Within MACE-MPA-0 (machine-learned potential), ScPb₂AsO₆ [Fm-3m] (remark: without LO-TO splitting) is found to have a maximum zone-center phonon frequency (no LO-TO splitting) of 707 cm^-1.
Within AM05, Li₂HgBi intermetallic [F-43m] (at the lattice parameters of Li₂AuBi) is found to have a theoretical bandgap energy of 0.00 eV.
Within GGA-PBE, Pt₂NiIn intermetallic [C2/m] (remark: doubtful: it includes the strain energy of another functional's geometry) is found to have a formation energy of -0.16 eV per atom.
A sheet of Nb₃WS₄Se₄ (uniaxial strain of +3% in the sheet plane, transverse to the shortest primitive vector) was studied in GGA-PBE, where its N(E) within ~0.2 eV of EF equals 0.618 states/eV per atom.
Within GGA-PBEsol, InAl₂PAs₂ [I-4m2] (under an applied pressure of 0.5 GPa) is found to have a theoretical bandgap energy of 1.21 eV.
Within GFN1-xTB (tight binding), In₄PAs₃ [Cm] is found to have an average volume per atom of 27.7 A^3/atom.
Within GGA-PBE, TmV₂Sn₂ intermetallic [Pbcm] is found to have an average volume per atom of 20.8 A^3/atom.
the lanthanum neodymium hydride LaNdH₆ [R-3m] (-3% strain applied along the [11-20] axis) was studied in PET-OMat-S (machine-learned potential), where its average volume per atom equals 10.3 A^3/atom.